First-principles data

When a neutral Si vacancy in GeSiS4 [I-4] (Si-rich) is calculated with r²SCAN, the change in total magnetic moment is 0.0 Bohr magnetons.

We ran PBE0 on Y replacing Zr complexed with Y replacing Zr in monoclinic HfZrO₄ [Pc, no. 7] (modeled as an ordered alloy) and found that its (0/2-) transition level above the valence band is 1.42 eV.